Calculated properties

amorphous InGaZnO4 generated with a cooling rate of 3 K/ps, O atom (bonded to 3 In and 1 Ga; to 2 In and 1 Ga without the defect; 2.46 Å from the defect) at an O vacancy holding one H (charge -1; as H on metal; the missing O was bonded to 2 In and 1 Ga; nearest metals Ga at 1.5 Å, In at 1.8 Å, In at 2.3 Å, Zn at 3.1 Å and Zn at 3.2 Å) | LAK on r2SCAN geometries (remark: such values missed their lab check; a learned potential made the glass; it may ionize in a larger cell; metals trap two of the electrons, and in HSE06 such forms are almost never as stable as charge +1) | C_Q (e²qQ/h) of ¹⁷O: 3.50 MHz